Compound  System  Method  Remark  Change in adsorption energy relative to the clean surface (positive = weaker binding) [eV]
MeCp-precovered Ru(0001) (1.9 ligands/nm²) with adsorbed CH3CH2I  slab cell with a surface area of 1.59 nm²  RPBE//rev-vdW-DF2  the same calculation in rev-vdW-DF2 missed its lab check on clean surfaces; the clean surface's cell may differ in width  0.30
atomic H adsorbed on Rh(211) precovered with 1.7 (MeCp) per nm²  slab cell with a surface area of 1.78 nm²  RPBE//rev-vdW-DF2  the same calculation in rev-vdW-DF2 missed its lab check on clean surfaces; the layer has a lower arrangement that the search missed; the clean surface's cell may differ in width  -0.08
HCO adsorbate on Ir(111) precovered with ethylcyclopentadienyl at an areal density of 1.2 nm⁻²  slab cell with a surface area of 1.61 nm²  r2SCAN+rVV10//rev-vdW-DF2  the same calculation in rev-vdW-DF2 missed its lab check on clean surfaces; the clean surface's cell may differ in width  0.08